Relaxed structures from a DFT study of cyclo[C(CC)CHCHCHCH] adsorbed on Al/Ru-terminated RuAl(110)

They can include metastable forms and reference structures, such as a clean host or a free molecule. Learned potentials proposed many of the starting structures, and made any amorphous part.

A slab (Al32C7H4Ru32), relaxed in rev-vdW-DF2 with the first 32 atoms held:
75
Lattice="10.3674 0 0 -3.4558 9.7744 0 0 0 22.5" pbc="T T F"
Ru 0.864 1.222 6
Al 3.456 1.222 6
Ru 6.048 1.222 6
Al 8.639 1.222 6
Al 0 3.665 6
Ru 2.592 3.665 6
Al 5.184 3.665 6
Ru 7.776 3.665 6
Ru -0.864 6.109 6
Al 1.728 6.109 6
Ru 4.32 6.109 6
Al 6.912 6.109 6
Al -1.728 8.553 6
Ru 0.864 8.553 6
Al 3.456 8.553 6
Ru 6.048 8.553 6
Al 0 0 8.116
Ru 2.592 0 8.116
Al 5.184 0 8.116
Ru 7.776 0 8.116
Ru -0.864 2.444 8.116
Al 1.728 2.444 8.116
Ru 4.32 2.444 8.116
Al 6.912 2.444 8.116
Al -1.728 4.887 8.116
Ru 0.864 4.887 8.116
Al 3.456 4.887 8.116
Ru 6.048 4.887 8.116
Ru -2.592 7.331 8.116
Al 0 7.331 8.116
Ru 2.592 7.331 8.116
Al 5.184 7.331 8.116
Al 0.002 3.689 10.148
Ru 0.873 1.248 10.194
Al 3.462 1.19 10.219
Ru 6.053 1.221 10.23
Al 8.624 1.22 10.24
Ru 2.596 3.649 10.205
Al 5.174 3.665 10.203
Ru 7.77 3.66 10.211
Ru -0.878 6.119 10.223
Al 1.724 6.091 10.224
Ru 4.311 6.098 10.197
Al 6.91 6.112 10.241
Ru 0.877 8.542 10.212
Al 3.46 8.556 10.22
Ru 6.066 8.555 10.235
Al -1.695 8.558 10.267
Al 0.125 0.026 12.162
Al 1.757 2.389 12.344
Ru 4.305 2.427 12.291
Al 6.863 2.473 12.307
Ru 0.785 4.784 12.287
Al 3.379 4.864 12.346
Ru 5.956 4.871 12.303
Al 8.536 4.916 12.319
Al 0.045 7.273 12.293
Ru 2.604 7.305 12.305
Al 5.174 7.33 12.307
Al 1.749 9.765 12.342
Ru -0.868 2.526 12.378
Ru -2.584 7.319 12.462
Ru -0.834 9.708 12.513
Ru 4.335 9.769 12.453
C 9.171 1.091 13.598
C 5.842 9.582 14.014
C 7.078 8.928 14.334
C -1.996 9.704 14.427
C -1.571 7.389 14.526
C -0.94 8.741 14.533
C 7.366 7.523 14.572
H 1.467 0.896 14.933
H -1.044 6.514 14.911
H 6.665 6.808 15
H -0.022 8.923 15.093

A slab (Al32C7H4Ru32), relaxed in rev-vdW-DF2 with the first 32 atoms held:
75
Lattice="10.3674 0 0 -3.4558 9.7744 0 0 0 22.5" pbc="T T F"
Ru 0.864 1.222 6
Al 3.456 1.222 6
Ru 6.048 1.222 6
Al 8.639 1.222 6
Al 0 3.665 6
Ru 2.592 3.665 6
Al 5.184 3.665 6
Ru 7.776 3.665 6
Ru -0.864 6.109 6
Al 1.728 6.109 6
Ru 4.32 6.109 6
Al 6.912 6.109 6
Al -1.728 8.553 6
Ru 0.864 8.553 6
Al 3.456 8.553 6
Ru 6.048 8.553 6
Al 0 0 8.116
Ru 2.592 0 8.116
Al 5.184 0 8.116
Ru 7.776 0 8.116
Ru -0.864 2.444 8.116
Al 1.728 2.444 8.116
Ru 4.32 2.444 8.116
Al 6.912 2.444 8.116
Al -1.728 4.887 8.116
Ru 0.864 4.887 8.116
Al 3.456 4.887 8.116
Ru 6.048 4.887 8.116
Ru -2.592 7.331 8.116
Al 0 7.331 8.116
Ru 2.592 7.331 8.116
Al 5.184 7.331 8.116
Ru 0.876 1.207 10.217
Al 3.451 1.234 10.228
Ru 6.06 1.226 10.18
Al 8.645 1.239 10.229
Al 0.007 3.654 10.247
Ru 2.584 3.667 10.201
Al 5.184 3.661 10.226
Ru 7.775 3.674 10.193
Ru -0.874 6.087 10.176
Al 1.745 6.102 10.233
Ru 4.309 6.118 10.236
Al 6.902 6.112 10.164
Ru 0.876 8.547 10.239
Al 3.452 8.542 10.245
Al -1.738 8.558 10.248
Ru 6.044 8.557 10.207
Al 0.004 7.231 12.126
Al 5.163 0.057 12.239
Ru 7.743 0.03 12.295
Al 10.321 0.016 12.305
Ru -0.86 2.442 12.322
Al 1.732 2.422 12.336
Ru 4.332 2.449 12.32
Al 6.907 2.489 12.329
Al 3.562 4.843 12.27
Al -1.653 4.866 12.32
Ru 6.137 4.967 12.282
Al 5.17 7.376 12.296
Ru 0.952 4.902 12.37
Ru 7.737 7.304 12.407
Ru -0.854 9.751 12.451
Ru 2.621 7.316 12.814
C -1.326 8.007 13.641
C -0.124 8.444 14.033
H 0.637 5.569 14.539
C 1.396 6.375 14.466
C 1.1 7.821 14.463
C 2.354 8.501 14.703
C 2.799 6.228 14.772
C 3.384 7.525 14.905
H 2.449 9.573 14.871
H 3.305 5.285 14.974
H 4.408 7.732 15.208

A slab (Al32C7H4Ru32), relaxed in rev-vdW-DF2 with the first 32 atoms held:
75
Lattice="10.3674 0 0 -3.4558 9.7744 0 0 0 22.5" pbc="T T F"
Ru 0.864 1.222 6
Al 3.456 1.222 6
Ru 6.048 1.222 6
Al 8.639 1.222 6
Al 0 3.665 6
Ru 2.592 3.665 6
Al 5.184 3.665 6
Ru 7.776 3.665 6
Ru -0.864 6.109 6
Al 1.728 6.109 6
Ru 4.32 6.109 6
Al 6.912 6.109 6
Al -1.728 8.553 6
Ru 0.864 8.553 6
Al 3.456 8.553 6
Ru 6.048 8.553 6
Al 0 0 8.116
Ru 2.592 0 8.116
Al 5.184 0 8.116
Ru 7.776 0 8.116
Ru -0.864 2.444 8.116
Al 1.728 2.444 8.116
Ru 4.32 2.444 8.116
Al 6.912 2.444 8.116
Al -1.728 4.887 8.116
Ru 0.864 4.887 8.116
Al 3.456 4.887 8.116
Ru 6.048 4.887 8.116
Ru -2.592 7.331 8.116
Al 0 7.331 8.116
Ru 2.592 7.331 8.116
Al 5.184 7.331 8.116
Ru 0.849 1.23 10.239
Al 3.465 1.214 10.197
Ru 6.043 1.221 10.191
Al 8.615 1.242 10.221
Ru 2.611 3.671 10.195
Al 5.21 3.683 10.216
Ru 7.8 3.672 10.224
Ru -0.859 6.112 10.242
Al 1.72 6.092 10.216
Ru 4.32 6.117 10.199
Al 6.921 6.118 10.214
Ru 0.849 8.549 10.22
Al 3.435 8.545 10.204
Ru 6.025 8.534 10.174
Al 0.015 3.678 10.28
Al -1.731 8.548 10.25
Al 10.126 0.012 12.171
Al 1.831 2.444 12.21
Ru 4.387 2.439 12.275
Al 6.901 2.486 12.311
Al -1.742 4.944 12.306
Al 3.486 4.882 12.319
Ru 6.066 4.959 12.304
Al 0.039 7.268 12.326
Ru 2.593 7.289 12.29
Al 5.167 7.353 12.338
Al 1.681 9.73 12.334
Ru 4.186 9.76 12.293
Ru 2.619 0.027 12.393
Ru 9.435 2.441 12.477
Ru 0.862 4.77 12.534
Ru -2.595 7.463 12.484
C -2.357 9.078 13.642
C 1.228 0.634 13.865
C 0.561 1.867 14.205
C 1.243 3.234 14.264
C 0.186 4.208 14.503
C 9.532 2.039 14.585
C -1.089 3.447 14.559
H 2.2 3.314 14.79
H 8.357 3.896 14.936
H 8.888 1.255 14.984
H 0.342 5.057 15.175

A slab (Al32C7H4Ru32), relaxed in rev-vdW-DF2 with the first 32 atoms held:
75
Lattice="10.3674 0 0 -3.4558 9.7744 0 0 0 22.5" pbc="T T F"
Ru 0.864 1.222 6
Al 3.456 1.222 6
Ru 6.048 1.222 6
Al 8.639 1.222 6
Al 0 3.665 6
Ru 2.592 3.665 6
Al 5.184 3.665 6
Ru 7.776 3.665 6
Ru -0.864 6.109 6
Al 1.728 6.109 6
Ru 4.32 6.109 6
Al 6.912 6.109 6
Al -1.728 8.553 6
Ru 0.864 8.553 6
Al 3.456 8.553 6
Ru 6.048 8.553 6
Al 0 0 8.116
Ru 2.592 0 8.116
Al 5.184 0 8.116
Ru 7.776 0 8.116
Ru -0.864 2.444 8.116
Al 1.728 2.444 8.116
Ru 4.32 2.444 8.116
Al 6.912 2.444 8.116
Al -1.728 4.887 8.116
Ru 0.864 4.887 8.116
Al 3.456 4.887 8.116
Ru 6.048 4.887 8.116
Ru -2.592 7.331 8.116
Al 0 7.331 8.116
Ru 2.592 7.331 8.116
Al 5.184 7.331 8.116
Al 3.456 1.241 10.172
Ru 6.05 1.228 10.199
Al 8.63 1.228 10.196
Al 0.007 3.654 10.225
Ru 2.575 3.669 10.215
Al 5.176 3.671 10.24
Ru 7.77 3.661 10.199
Ru -0.87 6.096 10.209
Ru 4.31 6.124 10.215
Al 6.893 6.102 10.172
Al -1.724 8.55 10.217
Al 3.468 8.549 10.225
Ru 0.874 8.563 10.209
Ru 0.858 1.193 10.25
Al 1.752 6.092 10.28
Ru 6.072 8.568 10.25
Al 0.069 7.282 12.124
Ru 7.756 0.076 12.3
Ru 4.229 2.364 12.305
Ru 9.425 2.437 12.3
Al 1.638 2.486 12.325
Al 6.812 2.514 12.348
Al 3.508 4.85 12.3
Al -1.69 4.858 12.309
Ru 6.092 4.999 12.306
Al 5.112 7.401 12.326
Al 1.768 9.747 12.31
Ru 2.621 0.016 12.377
Al 10.299 0.049 12.445
Ru 7.769 7.298 12.376
Ru 0.897 4.883 12.48
Ru 2.605 7.3 12.48
C -2.209 8.891 13.649
C -1.081 8.095 13.745
C -0.016 7.341 14.341
C 0.015 5.868 14.438
C 1.384 7.802 14.438
C 1.374 5.452 14.595
C 2.228 6.659 14.595
H -0.856 5.313 14.789
H 1.617 8.808 14.79
H 1.666 4.54 15.116
H 3.186 6.686 15.115
